Simulation summary

We ran r2SCAN+rVV10 on CsIn4As3Se2 in P-4m2 and found that its shear modulus G is 22 GPa and its Young's modulus is 56 GPa. When BeSiP2 in Pna21 is calculated with r2SCAN, the shear modulus G is 75 GPa and the Young's modulus is 180 GPa.